We ran LAK on As4NiPd2PtY4 (#6) (remark: doubtful: it includes the strain energy of another functional's geometry) and found that its formation energy is -1.16 eV/atom.
We ran r2SCAN meta-GGA on AcOBr (P4/nmm) and found that its formation energy is -3.37 eV/atom.
We ran HSE06 hybrid DFT on Ba2Cu2Se5Th (#12) and found that its formation energy is -1.67 eV/atom.
When Mg2Hf2Ti (I4/mmm) is calculated with mBEEF (remark: doubtful: it includes the strain energy of another functional's geometry), the formation energy is 0.02 eV/atom.
We ran HSE06 hybrid DFT on Bi2PdY6 (#189) (remark: doubtful: it includes the strain energy of another functional's geometry) and found that its formation energy is -0.76 eV/atom.
We ran HSE06 hybrid DFT on HfNb2Se6Te2Zr (#6) (remark: doubtful: it includes the strain energy of another functional's geometry) and found that its formation energy is -1.06 eV/atom.
When TiNi3Zn2 (P-3m1) is calculated with DFT-LDA, the formation energy is -0.38 eV/atom.
We ran DFT (PBEsol) on AgCa2In (#51) and found that its formation energy is -0.40 eV/atom.